Simulation summary

Calculations on perovskite SrBiO$_{3}$ with DFT (r2SCAN) yield a mean coefficient of linear thermal expansion at 100 K of 6.3 10⁻⁶/K, a mean coefficient of linear thermal expansion at 200 K of 9.6 10⁻⁶/K, a mean coefficient of linear thermal expansion at room temperature of 11.0 10⁻⁶/K, a mean coefficient of linear thermal expansion at 400 K of 11.6 10⁻⁶/K, a mean coefficient of linear thermal expansion at 500 K of 11.9 10⁻⁶/K and a mean coefficient of linear thermal expansion at 700 K of 12.2 10⁻⁶/K.
With DFT (r2SCAN), we obtain for paramelaconite (Cu$_{4}$O$_{3}$) a mean coefficient of linear thermal expansion at 100 K of 0.8 10⁻⁶/K, a mean coefficient of linear thermal expansion at 200 K of 3.1 10⁻⁶/K, a mean coefficient of linear thermal expansion at room temperature of 4.7 10⁻⁶/K, a mean coefficient of linear thermal expansion at 400 K of 5.6 10⁻⁶/K, a mean coefficient of linear thermal expansion at 500 K of 6.0 10⁻⁶/K and a mean coefficient of linear thermal expansion at 700 K of 6.5 10⁻⁶/K.
Calculations on BeTe (F-43m) with DFT (r2SCAN) yield a mean coefficient of linear thermal expansion at 100 K of 2.8 10⁻⁶/K, a mean coefficient of linear thermal expansion at 200 K of 6.4 10⁻⁶/K, a mean coefficient of linear thermal expansion at room temperature of 8.4 10⁻⁶/K, a mean coefficient of linear thermal expansion at 400 K of 9.3 10⁻⁶/K, a mean coefficient of linear thermal expansion at 500 K of 9.8 10⁻⁶/K and a mean coefficient of linear thermal expansion at 700 K of 10.3 10⁻⁶/K. In the lab, it shows a linear thermal expansion coefficient of 7.66 10⁻⁶/K (zinc blende, 300 K).
With r²SCAN+U, we obtain for Ni2Sc2O7 (Fd-3m) a mean coefficient of linear thermal expansion at 100 K of 2.7 10⁻⁶/K, a mean coefficient of linear thermal expansion at 200 K of 5.7 10⁻⁶/K, a mean coefficient of linear thermal expansion at room temperature of 7.5 10⁻⁶/K, a mean coefficient of linear thermal expansion at 400 K of 8.5 10⁻⁶/K, a mean coefficient of linear thermal expansion at 500 K of 9.0 10⁻⁶/K and a mean coefficient of linear thermal expansion at 700 K of 9.6 10⁻⁶/K.
Calculations on LaFeSi (P4/nmm, tetragonal) with DFT (r2SCAN) yield a mean coefficient of linear thermal expansion at 1000 K of 11.8 10⁻⁶/K and a mean coefficient of linear thermal expansion at 1300 K of 12.0 10⁻⁶/K.
With DFT (r2SCAN), we obtain for BaZn (Pm-3m, cubic) a mean coefficient of linear thermal expansion at 100 K of 19.5 10⁻⁶/K, a mean coefficient of linear thermal expansion at 200 K of 21.0 10⁻⁶/K, a mean coefficient of linear thermal expansion at room temperature of 22.0 10⁻⁶/K, a mean coefficient of linear thermal expansion at 400 K of 22.0 10⁻⁶/K, a mean coefficient of linear thermal expansion at 500 K of 22.0 10⁻⁶/K and a mean coefficient of linear thermal expansion at 700 K of 22.0 10⁻⁶/K.
Calculations on Ni2Si (Pnma) with DFT (r2SCAN) yield a mean coefficient of linear thermal expansion at 100 K of 6.0 10⁻⁶/K, a mean coefficient of linear thermal expansion at 200 K of 9.7 10⁻⁶/K, a mean coefficient of linear thermal expansion at room temperature of 10.9 10⁻⁶/K, a mean coefficient of linear thermal expansion at 400 K of 11.4 10⁻⁶/K, a mean coefficient of linear thermal expansion at 500 K of 11.7 10⁻⁶/K and a mean coefficient of linear thermal expansion at 700 K of 11.9 10⁻⁶/K. As measured, it has a linear thermal expansion coefficient of 16.5 10⁻⁶/K (298 K).
With DFT (r2SCAN), we obtain for BaRu$_{2}$O$_{6}$ (P-31m, trigonal) a mean coefficient of linear thermal expansion at 100 K of 1.6 10⁻⁶/K, a mean coefficient of linear thermal expansion at 200 K of 3.1 10⁻⁶/K, a mean coefficient of linear thermal expansion at room temperature of 4.1 10⁻⁶/K, a mean coefficient of linear thermal expansion at 400 K of 4.7 10⁻⁶/K, a mean coefficient of linear thermal expansion at 500 K of 5.0 10⁻⁶/K and a mean coefficient of linear thermal expansion at 700 K of 5.4 10⁻⁶/K.